Computed values

Calculations on the band of the Ru-O stretch of OH bonded to Ru (one mode per cell) at the reacting site after the step O-Ru(C5H5)* + H2O → O-Ru(OH)* + CpH (earlier: RuCp2 binds at O-H and loses Cp as CpH) on hydroxylated α-cristobalite SiO₂(101) (single silanols, 4.9 OH/nm²) (computational cell 1.6 nm² in area) with rev-vdW-DF2 (remark: such values missed their lab check in r2SCAN+rVV10; the product may have lower forms; less sure, as it couples to atoms that were held) yield a harmonic wavenumber of 593 cm-1.